Calculated properties

PET-OMat-S+D3(BJ) (machine-learned potential) predicts that Ca2Mg4Se3S3 (P2/m) (1 + 1 superlattice) has an enthalpy of formation of -1.67 eV/atom.

LDA predicts that Ge1 P1 Te2 Y4 (Cmmm) has a mean density of states in a window of roughly ±0.4 eV centred on E_F of 0.295 states/eV per atom.